Formula  Symmetry  Case  Method  Remark  Substitution energy [eV]
triclinic KAuBr<sub>6</sub>  P-1  cesium at the potassium position, site fraction 1/4  HSE06  doubtful: it includes the strain energy of another functional's geometry  -0.24
fergusonite YNbO<sub>4</sub>  C2/c  manganese at the yttrium position, site fraction 1/4  HSE06  doubtful: it includes the strain energy of another functional's geometry  6.90
monoclinic AgAuS  P2<sub>1</sub>/m  phosphorus at the sulfur position, site fraction 1/12  SG4  doubtful: it includes the strain energy of another functional's geometry  0.88
chalcopyrite ZnGeAs<sub>2</sub>  -  chlorine at the arsenic position, site fraction 1/16  PBEsol  doubtful  0.63
hexagonal Hf<sub>2</sub>S  P6<sub>3</sub>/mmc  lanthanum at the hafnium position, site fraction 1/16  SG4  -  1.48
monoclinic Cu<sub>2</sub>CdSnSTe<sub>3</sub>  Cm  bismuth at the tellurium position (site 2 of 2), site fraction 1/12  HSE06  doubtful: a missing or small moment may come from starting with too little spin, or none  1.62
beta-MoGe2  I4/mmm  Cd substituting for Ge, 1 in 18  PBEsol  -  1.59
SrPtPd2As  C2/m  La substituting for Sr, 1 in 6  r2SCAN+SOC  doubtful: it includes the strain energy of another functional's geometry  -1.05
monoclinic Hf<sub>4</sub>Nb<sub>2</sub>Al<sub>3</sub>C<sub>3</sub>  C2/c  indium at the aluminum position (site 2 of 2), site fraction 1/6  vdW-DF-cx  doubtful: it includes the strain energy of another functional's geometry  0.15
cubic Laves phase GdNi<sub>2</sub>  -  lutetium at the gadolinium position, site fraction 1/8  PBEsol  -  -0.20
MoSi2-type Cr<sub>2</sub>Al  -  iridium at the chromium position, site fraction 1/18  HSE06  -  -2.35
monoclinic La<sub>5</sub>Ir<sub>2</sub>O<sub>12</sub>  C2/m  ruthenium at the iridium position, site fraction 1/4  HSE06  doubtful: the cell isn't fully relaxed  -2.76
tetragonal YIn<sub>6</sub>GaN<sub>8</sub>  P-42m  mercury at the indium position (site 3 of 3), site fraction 1/12  PBEsol  -  3.08
orthorhombic Ru<sub>2</sub>Si  Pnma  manganese at the silicon position, site fraction 1/8  r2SCAN  -  1.68
rhombohedral Mg<sub>9</sub>LaY<sub>2</sub>  R-3m  barium at the lanthanum position, site fraction 1/4  mBEEF  doubtful: it includes the strain energy of another functional's geometry  0.08
trigonal TiPdGe  P31m  niobium at the palladium position, site fraction 1/9  PBEsol  -  0.41
AgPbAsS3  P21/c  Cl substituting for S (3-fold site), 1 in 12  SevenNet-l3i5 (machine-learned potential)  -  -0.30
orthorhombic ScMoNi<sub>6</sub>  Pmm2  chromium at the molybdenum position, site fraction 1/4  r2SCAN+rVV10  -  0.53
TaN  P-62m  Ni substituting for Ta (6-fold site), 1 in 18  PBEsol  -  4.17
Mg3ZnAl3  P63/m  Hg substituting for Al, 1 in 12  r2SCAN+SOC  doubtful: it includes the strain energy of another functional's geometry  -0.20
WAlO4  Cmmm  Sb substituting for W, 1 in 4  LDA  doubtful: it includes the strain energy of another functional's geometry  2.57
monoclinic HfNbNiGe<sub>2</sub>  C2/m  titanium at the hafnium position, site fraction 1/6  HSE06  -  0.31
wurtzite-stannite Cu2ZnGeS4  -  Se substitutional on S (site 2 of 3), 1 in 16  HSE06  -  0.30
A15 Ti<sub>3</sub>Pd  -  copper at the palladium position, site fraction 1/8  optPBE-vdW  -  1.15
VRh3  Pm-3m  Cu substituting for V, 1 in 8  r2SCAN  -  1.76
trigonal W<sub>3</sub>VS<sub>7</sub>Te  P3m1  antimony at the tungsten position (site 1 of 3), site fraction 1/12  r2SCAN+D3(BJ)  doubtful: it includes the strain energy of another functional's geometry  5.36
monoclinic ZrTe<sub>3</sub>  P2<sub>1</sub>/m  titanium at the zirconium position, site fraction 1/8  rVV10  -  0.95
Ta2W2Se7Te  Pm  Nb substituting for Ta (next to 5 Se and 1 Te), 1 in 4  r2SCAN+rVV10  -  -0.27
tetragonal Ti<sub>3</sub>VC<sub>2</sub>N<sub>2</sub>  P4/mmm  niobium at the vanadium position, site fraction 1/4  PET-OMAD-S (machine-learned potential)  -  -0.20
cubic TaMn<sub>2</sub>Si  Fm-3m  gallium at the silicon position, site fraction 1/8  PBEsol  -  1.03
tetragonal SrMgIrGe<sub>2</sub>  I-4m2  lead at the germanium position, site fraction 1/10  vdW-DF2  doubtful: it includes the strain energy of another functional's geometry  0.96
Mg2LaPt2  P2/m  In substituting for Mg, 1 in 12  r2SCAN  -  0.03